DFT results

According to r2SCAN+rVV10, NH4La(C2O4)2 (P2_1/c, No. 14) has an average Bader volume per N atom of 15.3 Å3, an average Bader volume per H atom of 2.6 Å3, an average Bader volume per La atom of 17.4 Å3, an average Bader volume per C atom of 5.0 Å3 and an average Bader volume per O atom of 15.6 Å3. At the r²SCAN level, La14YSn intermetallic (P4/mmm, No. 123) shows an average Bader volume per La atom of 35.3 Å3, an average Bader volume per Y atom of 30.3 Å3 and an average Bader volume per Sn atom of 42.1 Å3.